DFT results

According to r²SCAN+rVV10, CdSnTe$_{2}$ (#122) has a magnetic moment of 0.00 μB per atom.
At the Meep, on r²SCAN level, W$_{2}$CuGaAl$_{4}$ (#132) shows a wire-grid polarisation extinction ratio for 365 nm light of 53.0 dB and an optical transmission through the wire-grid polarizer (WGP) at 365 nm of 57 %.
According to r2SCAN, Ag$_{2}$ZnSiTe$_{4}$ (#121) (temperature: 300) has a c-axis lattice thermal conductivity at room temperature from the Boltzmann transport equation with r2SCAN of 1.08 W/mK.
According to r2SCAN, the (102) surface of Nb$_{3}$W (#51) has a work function φ of 3.50 eV.
According to an independent-particle absorption spectrum (r²SCAN, shifted to HSE06's gap), δ-GaSe (P63mc) has a calculated offset of the absorption edge above E$_{g}$ of 0.33 eV, an optical birefringence at 589 nm of 0.056 and an index of refraction n for 589 nm light of 2.93. When GaSe (phase not stated) is measured, the size of the birefringence is 0.35 (single crystal, approximate) and the refractive index is 2.75 (single crystal, at 1547 nm).
According to r2SCAN, the (111) surface of Ba$_{3}$Sr$_{2}$Ge$_{2}$N$_{6}$ (#12) (remark: perhaps lowered by a distortion) has a specific surface energy of 0.48 J m⁻².
According to r2SCAN, MgV2F6 (C2/m) has a formation energy of -3.27 eV per atom.
According to r2SCAN, Sc$_{2}$TiO$_{5}$ (#63) (remark: without LO-TO splitting) has an ω$_{max}$(Γ) of 780 cm-1.